DFT results

Si(111) with one F on each top Si atom, etch step (*Si)3Si• + CH3Cl(g) → (*Si)3SiCl + CH3(g) (the dangling bond taking Cl from CH3Cl), in-plane supercell area: 1.15 nm2; HSE06-D3(BJ)//r2SCAN+rVV10 (remark: not checked against measurements); pre-reaction adsorption energy, negative for a bound state -0.35 eV; ΔE_rxn (separated reactants → separated products) -0.40 eV; ΔE from separated reactants to adsorbed products, prior to desorption -0.51 eV; desorption energy of the volatile product 0.11 eV
a-Si3N4 (NH2 areal density = 4.3 nm⁻², NH areal density = 4.3 nm⁻²), etch step (*N)3SiF + HF(g) → (*N)2SiF2 + *NH (HF breaking the Si-N back bond), attack on the 1.75 Å bond of the Si with pre-reaction bonds to F (1.61 Å) and N (1.74, 1.74, 1.75 Å), in a cell of 1.16 nm²; HSE06-D3(BJ)//r2SCAN+rVV10 (remark: not checked against measurements; one patch of a glass that a learned potential made; one site of one small amorphous model; the surface is metastable, as it has a lower form); pre-reaction adsorption energy (negative = favorable) -0.61 eV; ΔE_rxn (separated reactants → product, best site found) -1.06 eV
H-covered, 2×2-reconstructed GaP(001) surface, reaction AsH3(g) + H* → AsH2* + H2(g) (exchange with a surface group; the molecule's H atom bonds to the surface group's H atom, and the rest of the molecule stays on the surface) at a surface P atom, dimers with one H each, 1.18 nm² simulation cell; RPBE//r2SCAN+rVV10 (remark: not checked against measurements); adsorption energy prior to reaction, negative for binding 0.17 eV; ΔE_rxn from the separated reactants to the separated products 0.61 eV; energy of the adsorbed products relative to the separated reactants, before desorption 0.61 eV; desorption energy of the gas-phase product 0.00 eV
adsorbate-free InP(001) in the 2×4 mixed-dimer structure, reaction Al(CH3)3(g) → Al(CH3)2* + CH3* (dissociative adsorption; Al(CH3)2 goes to the P atom and CH3 to the In atom) at the two atoms of one dimer (bare In and bare P), 2.77 nm² simulation cell; r2SCAN+rVV10 (remark: not checked against measurements); adsorption energy prior to reaction, negative for binding -1.17 eV; ΔE_rxn from the separated reactants to the product -1.08 eV